Within r²SCAN+rVV10//rev-vdW-DF2, cyclo[CH2CH2CH2CH2CH2] adsorbed on Si/Ti-terminated Ti5Si3(0001) (remark: the same calculation in rev-vdW-DF2 missed its lab check on binding energies; run without spin, with rev-vdW-DF2's change with spin added; the program warned about an electronic state) is found to have a ΔG of adsorption at 200 °C and a pressure of 10 Pa, harmonic adsorbate model of 0.54 eV, a ΔG of adsorption at 300 °C and a pressure of 10 Pa, harmonic adsorbate model of 0.80 eV and a ΔG of adsorption at 400 °C and a pressure of 10 Pa, harmonic adsorbate model of 1.07 eV.